| Compound | Space group | Case | Theory | Remark | Result |
|---|---|---|---|---|---|
| rhombohedral CaScS2 | R-3m | - | PET-OMat-S (machine-learned potential) | without LO-TO splitting | highest zone-center phonon 293 cm-1 |
| tetragonal MgHg3Te4 | P-4m2 | - | HSE06 | - | calculated smallest direct gap 0.629 eV |
| cubic BaLaPt4 | F-43m | on the lattice of CaLaPt4 | PBEsol | - | electron-phonon coupling constant λ 0.626; electrons' mean free path at 300 K 4.492 nm |
| HfRuAl2 | F-43m | on the lattice of TiRuAl2 | SCAN+rVV10 | - | calculated band gap 0.27 eV |
| tetragonal YPdGa2Al4 | P4/mmm | - | SCAN+rVV10 | - | formation energy -0.66 eV/atom |
| monoclinic NaLiAu2Pb2Te4 | P2 | -2% uniaxial strain along [100] | r2SCAN | - | volume 31.0 Å³/atom |
| tetragonal LaMgGa2Al | I-4m2 | - | HSE06 | - | density of states within about 0.2 eV of the Fermi level 0.417 states/eV per atom |
| hexagonal Hf4CuGeN2 | P-6m2 | - | r2SCAN | - | density 12.15 g/cm³; mean distance to the nearest neighbour 2.381 Å; lattice constant a 3.214 Å; lattice constant c 13.41 Å; mean distance from the Cu site to its 12 nearest neighbours 2.991 Å |